{"compound": "pristine rhodium (111) substrate", "system": "surface Rh atom (bonded to 9 Rh, and to Al of the adsorbate; level with the adsorbate-free surface's top heavy atom; one of 3 alike) beside the adsorbed product of the step AlMe2* → AlMe* + Me* (earlier: AlMe3 monomer dissociates at its bond to Me), coverage 1.01 × 10¹⁴ cm⁻²", "method": "r2SCAN ΔSCF on r2SCAN+rVV10 geometries", "remark": "its lab check passed, but had no case like this; the product may have lower forms", "core-level Rh 3d5/2 binding energy (from the Fermi level, calibrated to one measured line) [eV]": 306.87, "core-level Rh 3d5/2 binding-energy shift (relative to the substrate's own line) [eV]": -0.35, "initial-state part of the Rh 3d5/2 shift (relative to the substrate's own line) [eV]": -0.49, "final-state (screening) part of the Rh 3d5/2 shift (relative to the substrate's own line) [eV]": 0.14}
{"compound": "TiSi", "space_group": "Pnma", "system": "magnesium diffusion via vacancies, on the Si site, paired with a V_Si, axes b < c < a", "method": "RPBE on r2SCAN geometries", "remark": "not checked against measurements; an upper bound; activation energies built on it missed their lab check", "migration barrier (along [010]) [eV]": 2.76, "upper bound on the migration barrier (in all three dimensions) [eV]": 2.86, "top of the highest hop in which the guest moves (above the lowest guest-vacancy pair) [eV]": 2.12}
{"compound": "second transition state of Zr-O bond rupture in the wet etching of ZrO2 by aqueous HF2⁻ (cluster model Zr(OH)F2-OZr(OH)3)", "system": "3 further explicit waters, etchant at 1 mol/L, a path on which the metal first binds the new group; at this point: Zr-F forms, Zr-O breaks and H transfer", "method": "ωB97M-V/SMD//B3LYP-D4", "Zr-O Wiberg bond order (bond to the leaving group)": 0.48, "intrinsic atomic orbital charge on the central Zr [e]": 1.86, "intrinsic atomic orbital charge on the leaving O [e]": -0.83, "Zr-F Wiberg bond order (forming bond)": 0.07}
{"compound": "Cu", "space_group": "Fm-3m", "system": "Be solute", "method": "RPBE on r2SCAN geometries", "remark": "the same calculation in r2SCAN missed its lab check on differences between solutes", "equilibrium activation energy of diffusion by vacancies, from its most stable site [eV]": 1.50}
{"compound": "amorphous In-Ga-Zn oxide (In:Ga:Zn = 3:2:1)", "system": "In atom (bonded to 6 O; 3.85 Å from the defect) at an O vacancy holding two H (charge 0; as two H on metals; the missing O was bonded to 3 In and 1 Ga; nearest metals In at 2.1 Å, Ga at 2.2 Å, In at 2.4 Å, In at 2.4 Å and Ga at 3.7 Å)", "method": "LAK on r2SCAN geometries", "remark": "such values missed their lab check, which had only other elements; a learned potential made the glass", "quadrupole coupling C_Q of ¹¹⁵In [MHz]": -295}
{"compound": "fluorinated monoclinic HfO2(-111) with a surface F density of 18.3 × 10¹⁴ cm⁻²", "system": "C atom (bonded to 2 C and F; one of 2 alike) of intact adsorbed hexafluorobutadiene, coverage 0.76 × 10¹⁴ cm⁻²", "method": "HSE06 ΔSCF on r2SCAN+rVV10 geometries", "remark": "not checked against measurements; the surface is metastable, as it has a lower form", "core-level C 1s binding-energy shift (relative to C bonded to 2 C and F in gaseous C4F6) [eV]": -0.56}
{"compound": "amorphous indium-gallium oxide (2:1 In:Ga)", "system": "In atom (bonded to 6 O; 3.82 Å from the defect) at interstitial H (charge -1; as a hydroxyl; nearest metals In at 2.6 Å, In at 2.6 Å, Ga at 2.8 Å, Ga at 2.9 Å and In at 2.9 Å)", "method": "r2SCAN", "remark": "such values missed their lab check, which had only other elements; a learned potential made the glass; it may ionize in a larger cell; metals trap two of the electrons, and in HSE06 such forms are almost never as stable as charge +1; includes a lasting rearrangement of the glass", "quadrupole coupling C_Q of ¹¹⁵In [MHz]": 278, "field-gradient asymmetry η": 0.64}
{"compound": "amorphous In-Ga-Zn oxide (In:Ga:Zn = 2:1:2)", "system": "Zn atom (neighbours O at 1.85, 1.92 and 1.96 Å; nearest metal Zn at 2.73 Å; 2.33 Å from the defect) at an O vacancy holding one H (charge 0; as H on metal; the missing O was bonded to 1 In and 3 Zn; nearest metals Zn at 1.8 Å, Zn at 2.3 Å, Zn at 2.3 Å, In at 3.1 Å and Zn at 3.6 Å)", "method": "LAK on r2SCAN geometries", "remark": "not checked against measurements; a learned potential made the glass; the isotropic part lacks core polarization; this form is never the stable one in HSE06", "isotropic ⁶⁷Zn hyperfine coupling [MHz]": 27.4, "principal ⁶⁷Zn hyperfine value (smallest in size) [MHz]": 20.9, "principal ⁶⁷Zn hyperfine value (middle in size) [MHz]": 25.0, "principal ⁶⁷Zn hyperfine value (largest in size) [MHz]": 36.3}